| Crystal | Space group | Case | Functional | Calculated smallest direct gap [eV] |
|---|---|---|---|---|
| Mg2CdS2Te | Cmc21, #36 | under biaxial strain of +3% in the (001) plane | LDA | 1.904 |